Calculated properties

TaNSe (C2/m) by r²SCAN+D3(BJ)-ATM -> formation energy -0.85 eV per atom
alpha-BaZrP2O8 (C2/m) by DFT (PBEsol) -> formation energy -2.91 eV per atom
BaCu2B2 (I4/mmm) by OFR2 (remark: doubtful: it includes the strain energy of another functional's geometry) -> formation energy 0.16 eV per atom
MoNiAl2 (Fm-3m) by DFT (r2SCAN) -> formation energy -0.22 eV per atom
Cu2CdSnSe3S (Cm) by PET-OMat-S (machine-learned potential) -> formation energy -0.38 eV per atom
ordered CdSnAsP$_{0.5}$Sb$_{0.5}$ (C2) by DFT (PBEsol) -> formation energy -0.06 eV per atom
Sr$_{2}$HgO$_{3}$ (strontium mercury oxide) (R$\bar{3}$m) by DFT (PBEsol) -> formation energy -2.10 eV per atom
Nb-Pt-Sn compound Nb$_{6}$PtSn (Pm$\bar{3}$) by PET-MAD-S 1.6 (machine-learned potential) -> formation energy -0.32 eV per atom
BaAu2Sn (R-3m) by WC -> formation energy -0.58 eV per atom
CaSnTe$_{2}$ (calcium tin telluride) (P4/mmm) by SevenNet-l3i5 (machine-learned potential) -> formation energy -0.95 eV per atom
Rb2CdGeS4 (I-4) by SCAN+rVV10 -> formation energy -1.03 eV per atom
BeHg$_{2}$MgTe$_{4}$ (beryllium mercury magnesium telluride) (I$\bar{4}$) by SCAN (remark: doubtful: it includes the strain energy of another functional's geometry) -> formation energy -0.42 eV per atom
CdK$_{2}$FCl$_{3}$ (Immm) by DFT (PBEsol) -> formation energy -1.86 eV per atom
CuAuZnGeS4 (I-4) by PBEsol+D3(BJ) (remark: doubtful: it includes the strain energy of another functional's geometry) -> formation energy -0.41 eV per atom
SnSi9 (Imm2) by DFT (PBEsol) -> formation energy 0.05 eV per atom
Co$_{2}$CaSiP (I4mm) by optB88-vdW -> formation energy -0.80 eV per atom